Simulation summary

At the HSE06+rVV10 on r²SCAN+rVV10 geometries level, one Mg atom on suspended single-layer 1T-PtSe₂ with a closest-spaced pair of V_Se, one per face (remark: the same calculation in r2SCAN+rVV10 missed its lab check) shows a binding strength at the deepest site, measured from the isolated atom (positive if bound) of 3.15 eV, a relative energy of the permeation transition state (reference: isolated atom) of -2.08 eV, an energy of the most strongly bound site measured from the adatom state on the pristine sheet of -2.34 eV and a transition-state energy of through-layer migration, adatom on the pristine layer as reference of -1.27 eV.

At the rev-vdW-DF2 on r²SCAN+rVV10 geometries level, one Au adatom on unsupported graphene with a four-atom hole (a C and its three first neighbours) whose 6 dangling bonds are each passivated by one H (remark: the same calculation in r2SCAN+rVV10 missed its lab check) shows a binding strength at the deepest site, measured from the isolated atom (positive if bound) of 1.37 eV and an energy of the most strongly bound site measured from the adatom state on the pristine sheet of -1.00 eV.

According to rev-vdW-DF2, one Co atom on free-standing pristine monolayer 1H-NbS2 (remark: the same calculation in r2SCAN+rVV10 missed its lab check) has a binding strength at the deepest site, measured from the isolated atom (positive if bound) of 4.61 eV, a relative energy of the permeation transition state (reference: isolated atom) of -2.68 eV, an energy relative to bulk Co at its deepest site of 0.56 eV and a transition-state energy for passing through the sheet, relative to bulk Co of 2.49 eV.

At the rev-vdW-DF2 on r²SCAN+rVV10 geometries level, one Cu atom on free-standing pristine monolayer 1H-MoSe2 (remark: the same calculation in r2SCAN+rVV10 missed its lab check) shows a binding strength at the deepest site, measured from the isolated atom (positive if bound) of 1.22 eV and a relative energy of the permeation transition state (reference: isolated atom) of 0.95 eV.